HgZnTe2 (P-4m2) by AMSET without the carriers' screening of phonons (r2SCAN's bands fitted to HSE06's, with spin-orbit coupling) -> electrical conductivity σ calculated with AMSET for 10¹⁹ cm⁻³ electron doping at 600 K 405 S/cm, electron mobility at n = 10¹⁹ cm⁻³ and 600 K (AMSET) 253 cm2/V·s